Computed values

compound & space group & system & method & remark & formation energy [eV/atom] & observed \\
\hline
InAu$_{3}$ & #59 & - & vdW-DF-cx & doubtful: it includes the strain energy of another functional's geometry & -0.13 & - \\
ordered Hg$_{0.6}$Zn$_{0.4}$Te & #44 & - & PET-OMat-S (machine-learned potential) & - & -0.28 & - \\
NiFe$_{3}$B$_{2}$ & #42 & - & GGA-PBEsol & - & -0.33 & - \\
Cu$_{2}$CaSi & #166 & - & r²SCAN & - & -0.33 & - \\
ordered AlP$_{0.5}$As$_{0.5}$ & #29 & - & LDA & doubtful: it includes the strain energy of another functional's geometry & -0.40 & - \\
SnCu$_{3}$ & #221 & - & PET-OMat-S (machine-learned potential) & - & 0.04 & SnCu3 (orthorhombic Cu3Ti type, Pmmn): formation enthalpy -32.8 kJ/mol \\
SrBa$_{7}$Ge$_{4}$As$_{8}$ & #1 & - & r²SCAN & - & -1.09 & - \\
MnFe3Pt4Ni5 & Cm & - & GGA-PBEsol & - & -0.12 & - \\
W$_{3}$Zr$_{3}$C$_{5}$ & #8 & - & MACE-MPA-0 (machine-learned potential) & - & -0.50 & - \\
SnGe$_{2}$Si$_{3}$C$_{2}$ & #6 & - & HSE & doubtful: it includes the strain energy of another functional's geometry & 0.68 & - \\
Cu3InTiSe4 & P-43m & - & SCAN & - & -0.48 & - \\
Cr$_{2}$Se$_{2}$ClI & #25 & 2D sheet, 1 layer & rVV10 & - & -0.65 & - \\